Computed values

antiparallel bilayer of SnS2 on GaS sliding from AbbA BaC to AbbA CbA stacking, sites lettered from the bottom, anions in capitals, strained to a common lattice | optB86b-vdW (remark: not checked against measurements) | lattice constant a 3.628 Å | shift in the vacuum electrostatic potential step, Δ(V_above − V_below) 11.7 mV | switchable 2D polarization (half the absolute change in out-of-plane dipole moment per unit area) 0.052 pC/m
bare Mo(110) slab, surface Mo atom (bonded to 10 Mo, and to Al of the adsorbate; level with the adsorbate-free surface's top heavy atom; one of 3 alike) beside the adsorbed product of the step AlMe* → Al* + Me* (earlier: AlMe3 monomer dissociates at its bond to Me, then the fragment gives Me to the face), coverage 0.89 per nm² | RPBE ΔSCF on r2SCAN+rVV10 geometries (remark: its lab check passed, but had no case like this; the product may have lower forms) | Mo 3d5/2 BE (vs. E_F, one-point calibration to experiment) 227.56 eV | Mo 3d5/2 chemical shift referenced to the substrate's own Mo 3d5/2 line -0.34 eV
InGaZnO₄ in the amorphous phase, O atom (neighbours Zn at 1.90 Å (which has 3 O), Zn at 2.00 Å (4 O), In at 2.17 Å (5 O); 2.03 Å from the defect) at an O vacancy (charge +2; the missing O was bonded to 1 In and 3 Zn; nearest metals Zn at 2.2 Å, In at 2.2 Å, Zn at 2.4 Å, Zn at 2.5 Å and Zn at 3.3 Å) | HSE06 on r2SCAN geometries (remark: such values missed their lab check; a learned potential made the glass) | nuclear quadrupole coupling constant C_Q of ¹⁷O 2.48 MHz | EFG asymmetry parameter η 0.77
ruthenium monosilicide (RuSi) (space group #221), unsupported (111) film with a thickness of 0.42 nm, made, 5 atomic layers, both faces Si-terminated, 300 K, current along [1-21] | RPBE on rescaled r2SCAN geometries (remark: not checked against measurements) | ballistic conductance per unit width G/W 4.81 G₀/nm | Sharvin conductance per unit cross section G_Sh/A 0.876 ×10¹⁵ S/m² | (G_bal/A)/(G_bal/A)_bulk 1.97 | conductivity relative to bulk at the same constant relaxation time 1.21
a-Al₂O₃-coated a-InGa₃Zn₂O₈, Hf on Ga's site with added H (charge +2; 2.5 Å into the amorphous InGa3Zn2O8 from the interface; nearest its centre are O at 1.9 Å, H at 1.9 Å and Hf at 1.9 Å) in a stack | PBEsol on HSE06 geometries (remark: atoms' shifts narrowly missed their lab check; one small model of the interface; includes a wider rearrangement of the stack) | defect-induced O 1s core-level binding energy shift (initial-state approximation, single atom at 4.0 Å from the defect centre, higher-valued of 2 groups there) 0.75 eV | initial-state Zn 2p XPS shift produced by the defect at a single atomic site 4.2 Å from its center 0.39 eV | initial-state Zn 2p XPS shift produced by the defect at a single atomic site 4.4 Å from its center 0.29 eV | initial-state O 1s XPS shift produced by the defect at a single atomic site 4.5 Å from its center 0.18 eV | initial-state Zn 2p XPS shift produced by the defect at a single atomic site 4.8 Å from its center 0.66 eV
Al₂Y (space group #227), interstitial Cl atom | RPBE + defect scattering theory (remark: not checked against measurements) | Δρ_0/c in the dilute limit 40.9 μΩ cm per at.%
indium nitride (InN) (space group #186), interstitial copper atom at an I₁-type stacking fault on (0001), charge +1 | r2SCAN | Q_Bader(Cu), lowest-energy fault site 0.42 e | distance between copper and its closest atom at the energetically most favorable site in the fault 2.097 Å | net atomic charge of Cu from Bader analysis, far from the fault 0.41 e | shortest bond length of Cu in the bulk-like region away from the fault 2.066 Å
F⁻ coordination to aqueous [Ni(H₂O)₆]²⁺ forming [NiF(H₂O)₅]⁺ and releasing H₂O | r2SCAN-D4/SMD//B3LYP-D4 with 12 explicit outer waters (remark: the same calculation in ωB97M-V/SMD missed its lab check; the method's mean absolute error on like measurements is 1.9 log units) | log10 of the stability constant at 25 °C 3.5
zinc-blende InP (space group F-43m), Li on In's site | r2SCAN+rVV10 | Bader charge on Li for defect charge state q = -2 0.85 e
Ba-doped Pbcn HfO₂ (3.12 cat.% Ba) with compensating O vacancies on 1.56% of O sites, stress-free, one quasi-random Hf31BaO63 cell | r2SCAN+rVV10 | cell volume normalised by the number of cation sites 36.58 Å³
gaseous TaClBr, name: bromochlorotantalum | ωB97M-V//ωB97X-D3(BJ) (remark: the doublet is spin-contaminated, so the true gap may differ much; a ground state's spin is unsure) | electronic energy difference E(doublet) − E(quartet) -0.02 eV
MoP (space group P-6m2), cleavage on the (0001) plane, WC-type structure, with a stepped cut in a cell of 3.24 × 5.60 Å | r2SCAN+rVV10 on r2SCAN geometries (remark: not checked against measurements) | relaxed W_sep (two-surface total, lowest-energy r2SCAN geometry found) 5.73 J/m2
the reaction cyclo[CCHCH(O)CHCHCH]* → cyclo[CCCH(O)CHCHCH]* + H* on Ir(211) | rev-vdW-DF2 (remark: this method missed its lab check) | forward activation barrier from the adsorbed reactant 0.47 eV
CCCCC adsorbate on IrSi(011) with Si termination, indexed with axes b < a < c | rev-vdW-DF2 (remark: this method missed its lab check) | ΔE_f [CH₄(g)/H₂(g) reference] 10.24 eV
4H-silicon carbide, defect pair of N at the C position and As at the Si position, 4H polytype, charge +1, spin 1/2, on the hexagonal site of C and the quasi-cubic site of Si, about Cs symmetry, nucleus: As with 3 C at 1.92 Å, part of the defect and with the most spin | DD-PBE0 on HSE06 geometries (remark: the isotropic part lacks core polarization) | isotropic hyperfine coupling to arsenic-75 1838 MHz | ⁷⁵As dipolar hyperfine coupling A_dip (A∥ = A_iso + 2A_dip) 148 MHz
gas-phase reaction SiH3OCH(CH2N(CH3)2)(CH3) → CH3N(CH2)CH3 + SiH3OCHCH3 | r2SCAN+rVV10//PBE0-D3(BJ) (remark: not checked against measurements) | Δ_rH(298 K) 300.3 kJ mol⁻¹
clean Si(001)-(2×1) apart from the reaction site, reaction H* + H* → H2(g) (recombinative desorption) at the two atoms of one dimer (Si-H and Sn-H), 2.36 nm² cell | RPBE//r2SCAN+rVV10 (remark: not checked against measurements; the surface rearranged as it relaxed) | ΔE_rxn (separated products) 0.82 eV | ΔE(ads. products), pre-desorption reaction energy 0.84 eV | desorption energy of the volatile product -0.02 eV
rock salt GaN with Zn on 6.25% of the cation sites and Mo on 2.08% of the cation sites, stress-free, one quasi-random Ga44Zn3MoN48 cell | r2SCAN+rVV10 | cell volume normalised by the number of cation sites 18.84 Å³
H-terminated Si(100)-(2×1) (one H per dimer atom), surface Si atom (bonded to 3 Si, and to Hf of the adsorbate; 0.1 Å above the adsorbate-free surface's top heavy atom) beside the adsorbed product of the step Si-H* + Hf(OMe)4 → Si-Hf(OMe)3* + MeOH, coverage 0.85 per nm² | r2SCAN ΔSCF on r2SCAN+rVV10 geometries (remark: its lab check passed, but had no case like this; the product may have lower forms) | BE(Si 2p3/2) relative to E_vac of the surface prior to adsorption (single-line experimental calibration) 103.49 eV | Si 2p3/2 chemical shift referenced to the substrate's own Si 2p3/2 line -0.36 eV | ΔBE_initial(Si 2p3/2) vs. substrate peak -0.43 eV | ΔBE_final(Si 2p3/2) vs. substrate peak 0.07 eV
gaseous CoCp(CO)2, name: dicarbonyl(cyclopentadienyl)cobalt | ωB97X-D3(BJ) | Co partial atomic charge (Hirshfeld) 0.00 e | net Hirshfeld charge on the C₅H₅ ligand 0.04 e | Hirshfeld partial charge on each coordinated CO -0.02 e
LiRhIn₂ (space group #225), averaged over orientations, single crystal with fully diffuse surfaces | RPBE + a Boltzmann size-effect model (remark: not checked against measurements; its bulk resistivity comes from a calculation that missed its lab check) | ρ_film (5 nm, 295 K) 19.6 μΩ-cm | ρ_film (10 nm, 295 K) 15.1 μΩ-cm | ρ_film (20 nm, 295 K) 12.7 μΩ-cm | ρ_film (50 nm, 295 K) 11.3 μΩ-cm
rhombohedral Sb2Te3 (space group R-3m), Y on Sb's site, with the pure elements as reservoirs | HSE06 (remark: an unsure finite-size correction; a hybrid suits this metal reservoir poorly; not checked against measurements) | defect formation energy E^f for a mid-gap Fermi level -3.73 eV | lowest-formation-energy charge state at midgap 0.00 e | ΔE_f(q = 0) with the Fermi energy at the VBM -3.73 eV
m-hafnium oxide, defect pair of C at the O position and C at the O position, charge 0, on the O site with 4 Hf at 2.14 to 2.25 Å and the O site with 3 Hf at 2.04 to 2.14 Å, atom: C with 1 C at 1.39 Å and 4 Hf at 2.14 to 2.49 Å, part of the defect | r2SCAN | ground-state q_Bader(C) -1.16 e
amorphous Al₂O₃ (7.2 F nm⁻²), reaction Al(OCH3)2* + F* + CH3OH(g) → Al(OCH3)3* + HF(g) at a top Al atom (originally bonded to 2 O and 2 F), 1.11 nm² cell | ωB97M-V//r2SCAN+rVV10 (remark: not checked against measurements; a state may be metastable; one patch of a glass that a learned potential made; the surface is metastable, as it has a lower form) | ligand-uptake reaction energy 0.80 eV
unsupported 6-cation-layer slab model of the brookite TiO₂ (001) surface, indexed on a 9.2 × 5.4 × 5.1 Å cell, with 1 × (O replaced by 2 F) on each face per 50 Å² cell | r2SCAN+rVV10 (remark: not checked against measurements; the k-mesh can miss a band edge) | mean IE of the two faces 7.75 eV | electron affinity referenced to the mean vacuum level of the two surfaces 5.05 eV | calculated electronic band gap (counting any surface states) 2.69 eV
native oxide of tungsten, modeled as amorphous WO₃ with 4.1 OH per nm², (dimethylamino)trimethylsilane adsorbed, 1.46 nm² cell, gas at 10 Pa | transition-state theory on optB88-vdW//r2SCAN+rVV10 (remark: not checked against measurements; one patch of a glass that a learned potential made) | log10(θ) at adsorption-desorption equilibrium for the intact molecule, 250 °C, reactions ignored -7.0
Nb (space group Im-3m), free-standing 2.97 nm thick (111) film, 31 atomic layers | PBEsol + non-self-consistent spin-orbit coupling on rescaled r2SCAN geometries (remark: a slightly lower magnetic state may exist) | DOS at E_F 1.37 states/(eV atom)
GeBr₄ crystal, molecular crystal, space group Pa-3, 8 formula units per primitive cell | rev-vdW-DF2 (remark: this method missed its lab check on differences between like compounds; probably too high, as the crystal has no thermal expansion or disorder) | subl. entropy (298 K, 1 bar) 160 J/(mol K)
disilicon dinitride oxide (Si₂N₂O) (space group #36), defect pair of a vacant N site and an O antisite on the N site, charge +1, spin 1/2, about C1 symmetry, nucleus: Si with 1 O at 1.62 Å and 2 N at 1.71 to 1.73 Å, 3.31 Å from the atom with the most spin | HSE06 (remark: this charge is never the stable one; the isotropic part lacks core polarization) | ²⁹Si HFC A_xx (principal value of smallest magnitude) -220 MHz | ²⁹Si principal hyperfine coupling constant (intermediate in magnitude) -222 MHz | largest-magnitude principal value of the ²⁹Si hyperfine tensor -277 MHz
Ni/Si-terminated NiSi(010) with one Si atom 3.3 Å below the surface replaced by Ti, axes b < a < c | rev-vdW-DF2 (remark: this method missed its lab check on pure metals) | substitution energy of Ti for Si relative to bulk Ti and bulk Si 0.47 eV | impurity segregation energy, E(this site) − E(same site type 5.0 Å deep) -0.28 eV
reaction Rh(CH3CH(CH2)CH3)F3* → Rh(CH3CH(CH2)CH3)F2* + F* on Al/Rh-terminated RhAl(110) | harmonic transition-state theory on rev-vdW-DF2 (remark: this method missed its lab check on barriers) | lg(k_fwd/s⁻¹) at 200 °C 9.8 | lg(k_fwd/s⁻¹) at 300 °C 10.4 | lg(k_fwd/s⁻¹) at 400 °C 10.9 | log10(k_rev/s⁻¹) at 300 °C, per site at unit coverages 8.9
SiH adlayer on the Si-terminated Mo₅Si₃ (110) facet, 1.01 nm² cell | rev-vdW-DF2 | WF at 12.9 per nm² 4.38 eV | adsorbate Bader charge, averaged over the adlayer, at 12.9 adsorbates/nm² 0.00 e